Calculated properties

## MgCd3, (111) film, about 10 Å thick, with Pd for the outermost Cd
PBEsol results
remark: doubtful
electronic DOS in a window of about ±0.2 eV centered on the Fermi energy: 0.440 states/eV per atom

## Hf4S2Se3Te3 (P3m1), neutral Hf-site vacancy (site 4 of 4), calculated in a cell of 36 atoms
r2SCAN+rVV10 results
electronic DOS in a window of about ±0.4 eV centered on the Fermi energy: 0.135 states/eV per atom

## Sn4As3P (Pm-3m), S substituting for P, 1 in 4
MACE-MPA-0 (machine-learned potential) results
substitution energy E_sub: -0.92 eV

## CrIrCoPb (F-43m), (110) surface, 4.5 Å thin film
PET-OMat-S (machine-learned potential) results
surface energy per unit area: 0.77 J m-2

## InGaPAs (Cm), (010) surface, 6.2 Å thin film
PBE results
electron affinity χ: 4.56 eV

## NiSi (Pmmn), (010) surface, 14.7 Å film
PBE results
WF: 4.80 eV
experimental value: NiSi (Pnma): work function 4.82 eV

## delta′-niobium nitride
PBEsol results
remark: doubtful: it includes the strain energy of another functional's geometry
E_form: -1.34 eV per atom
experimental value: NbN (hexagonal): formation enthalpy -56.8 kcal/mol, or -1.23 eV/atom

## NiAl5 (P2/m), (001) surface, 13.1 Å film
EAM (force field) results
remark: doubtful: the cells may differ in a second way, such as a distortion that only some of them made, so their differences needn't come from the stated change
surface energy per unit area: 1.00 J m-2

## In2AlN3 (Imm2), (010) surface, 20.3 Å thin film
PBEsol results
mean nearest-neighbour (NN) spacing: 1.975 Å
slab thickness between the outermost nuclei: 18.45 Å
minimum distance between any two atoms: 1.876 Å

## Mo4S4SeTe3 (P3m1)
PBE+D3(BJ) results
electronic DOS in a window of about ±0.4 eV centered on the Fermi energy: 0.082 states/eV per atom

## kyanite (Al2SiO5) (P-1), Ge dopant on an Al site (site 3 of 4), 1 of 8 replaced
r2SCAN results
M_tot per cell: 1 Bohr magnetons
largest local spin magnetic moment μ_spin: 0.390 Bohr magnetons

## GaAlAs2 (Pmn2_1), (100) surface, 8.1 Å thin film
r2SCAN results
calculated band gap Eg: 1.42 eV

## Ga2Al2N3As (P3m1), neutral Ga-site vacancy (next to 4 N), calculated in a cell of 32 atoms
PBE results
remark: doubtful
electronic DOS in a window of about ±0.4 eV centered on the Fermi energy: 0.083 states/eV per atom

## lithium metaborate (I-42d), (110) surface, 8.9 Å thin film
PW91 results
electron affinity χ: 1.11 eV

## InGaAlP3 (Cm), (010) surface, 6.0 Å thin film
LAK results
calculated band gap Eg: 1.10 eV

## Co (Fm-3m), (111) surface, 4.1 Å film
LDA results
remark: doubtful: it includes the strain energy of another functional's geometry
surface energy per unit area: 2.56 J m-2
experimental value: Co (Fm-3m): mean surface energy 2.282 J/m² (high temperature, near melting point)

## 4H-zinc sulfide, neutral interstitial H atom, calculated in a cell of 32 atoms
revPBE results
M_tot per cell: 0.999 Bohr magnetons
largest local spin magnetic moment μ_spin: 0.368 Bohr magnetons

## CaSc2ZrO6 (P2_1/c), (010) surface, 5.1 Å thin film
PBEsol results
calculated band gap Eg: 3.43 eV

## MnP-type palladium monogermanide (Pnma)
PBE results
E_form: -0.45 eV per atom

## alpha-LiSiNO, neutral antisite Li on the Si sublattice, 32-atom cell, μi = μi(pure element)
MACE-MPA-0 (machine-learned potential) results
defect formation enthalpy ΔHf: 7.53 eV

## KMgBi (P4/nmm), (100) surface, 12.2 Å thin film
PBEsol results
surface energy per unit area: 0.44 J m-2

## Y4P3S (Pm-3m)
LDA results
E_form: -1.93 eV per atom

## 4H-silicon carbide (P6_3mc), N dopant on a C site (site 1 of 2), 6.25% N-doped
PBEsol results
unit cell dimension a: 3.078 Å
c-axis lattice parameter: 10.04 Å
mean dopant-site bond length (CN = 4): 1.915 Å
relative change in volume per atom: -0.566 %

## B2 PdAl (Pm-3m), (110) surface, 6.5 Å thin film
RPBE results
electronic DOS in a window of about ±0.2 eV centered on the Fermi energy: 0.452 states/eV per atom